Simulation summary

Formula & Symmetry & System & Functional & Remark & Result \\
\hline
Nb2IrS6 & C2/m & sheet, 1 layer & rMS-RPBEl & doubtful: it includes the strain energy of another functional's geometry & E_form -0.7 eV/atom \\
orthorhombic Ni2InTe & Pbcm & - & HSE06 & - & calculated E_g 0.0 eV \\
Nb2IrPd & - & slab cut parallel to the (110) plane, ≈8-Å-thick layer & WC & - & density of electronic states g(E) within roughly 0.2 eV on either side of the Fermi level 0.912 states/eV per atom \\
Pb6S3Se2Te & P-3m1 & neutral Se vacancy, 36-atom cell & PBE0 & - & calculated max. energy gap near E_F 1.359 eV; calculated ε(lowest unoccupied) − ε(highest occupied) 1.359 eV \\
orthorhombic BaYNO & Pca21 & (010) facet, film thickness 8.4 Å & HSE06 & - & mean nearest-neighbor separation 2.294 Å; film thickness measured between the outermost atomic centers 6.126 Å; smallest interatomic separation 2.193 Å \\
Hf4ZrCo5 & P4/mmm & (101) surface, 9.2 Å film & r2SCAN & - & mean nearest-neighbor separation 2.613 Å; film thickness measured between the outermost atomic centers 8.346 Å; smallest interatomic separation 2.486 Å \\
monoclinic ordered PbS0.25Te0.625Se0.125 & P2/m & - & PBEsol & doubtful: the gap is so narrow that the bands may be inverted & average electron effective mass 0.12 m_e \\
tetragonal MoCuAl4 & P4/mmm & - & HSE06 & - & calculated E_g 0.0 eV \\
rhombohedral Mo2CoNiSi2 & R3m & Sn replacing Si (4-fold site), site fraction 1/8 & LDA & - & density of electronic states g(E) within roughly 0.4 eV on either side of the Fermi level 0.957 states/eV per atom \\
tetragonal NbVNi12In2 & I4/mmm & - & MACE-MPA-0 (machine-learned potential) & - & isotropic shear modulus μ (Hill approximation) 85.65 GPa; Young's modulus (Voigt–Reuss–Hill average) 220.9 GPa; highest Γ-point phonon frequency of the simulation cell 261.1 cm^-1; mixing energy relative to VNi6In and NbNi6In in the P4/mmm structure 6.739 meV atom⁻¹; ν_H 0.289; polycrystalline P-wave velocity 5.664 km s⁻¹ \\
ZrRh2 & Pnma & (100) surface, 8.3 Å film & HSEsol & - & density of electronic states g(E) within roughly 0.2 eV on either side of the Fermi level 0.448 states/eV per atom \\
orthorhombic Nb4Ni & Fmmm & (010) facet, film thickness 6.4 Å & SOGGA & - & electron work function 4.4 eV \\